Computed values

Sc₂S [P6₃mc] by HSE → theoretical band gap 0.00 eV
CaLa₂GeN [P4/mmm] by r²SCAN → mean ε2 over 800–2500 nm (interband only, no Drude term) 9.5